DFT results

| formula | system | functional | remark | result |
|---|---|---|---|---|
| bare (0001) face of ruthenium | MoO2Cl2 adsorbed on a full inhibitor layer of butylphosphonic acid (bound by BuPO3H2 → PC4H10O3* + ½ H2; 5.7 per nm²), lateral cell area 1.57 nm², under 10 Pa of gas | transition-state theory on r²SCAN+rVV10 | not checked against measurements; the adsorbed precursor is ionized, so this holds only at about one per cell; the reference layer relaxed to a lower form; with estimated vibrations | lg θ_eq for molecular adsorption at 400 °C, with no reactions considered -6.3 |
| pristine (100) surface of TiN | bis(ethylcyclopentadienyl)ruthenium adsorbed on a full inhibitor layer of dichlorodimethylsilane (bound by SiMe2Cl2 → SiC2H6Cl* + Cl*; 1.7 per nm²), less one molecule per cell,, lateral cell area 1.78 nm², under 10 Pa of gas | transition-state theory on optB88-vdW//r²SCAN+rVV10 | not checked against measurements; with estimated vibrations | lg θ_eq for molecular adsorption at 250 °C, with no reactions considered -0.8 |